With r2SCAN+rVV10, we obtain for the reaction Ge-Se + H2 → Ge-H + H-Se of one molecule with one Ge-Se bond in amorphous phase of GeSe (at one 2.48 Å bond picked for a low transition state, with the attacked Ge bonded to 2 Se and 2 Ge, and the leaving Se to 2 Ge at an angle of 86° to the bond, with the molecule beside it, before it reacts) (remark: a learned potential made the glass) a distance from the attacked Ge to the leaving Se of 2.49 Å, a distance from the attacked Ge to the molecule's attacking H of 3.00 Å, a distance from the molecule's attacking H to the transferred H of 0.75 Å and a distance from the leaving Se to the transferred H of 2.82 Å.